* GaP3 (R-3m, #166): optB88-vdW density of states within about 0.2 eV of the Fermi level 0.148 states/eV per atom
* Zr3Te (Pm-3m, #221), at the lattice parameters of Ti3Te: HISS density of states within about 0.2 eV of the Fermi level 0.828 states/eV per atom
* MnNi3S4 (P-43m, #215), (110) biaxial strain, ε = -1.5%: LAK density of states within about 0.2 eV of the Fermi level 0.566 states/eV per atom
* TiP-type ZrAs (P63/mmc), at 2.5 GPa: DFT-LDA density of states within about 0.2 eV of the Fermi level 0.287 states/eV per atom